Q: What does r²SCAN ΔSCF give for a Ti atom (bonded to 5 N at 2.05 to 2.13 Å; 2.2 Å from the defect's centre; 2.0 Å into the electrode from the electrode's outer plane) at an N vacancy (4.3 Å into the electrode from the electrode's outer plane) in a stack of amorphous HfO2 between TiN(001) electrodes with 5.2 more O per nm² (remark: atoms' shifts narrowly missed their lab check; one small model of the interface; the stack has a lower, rebuilt form; includes a wider rearrangement of the stack)?
A: The core-level Ti 2p binding-energy shift (relative to the same atom without the defect) is -0.49 eV.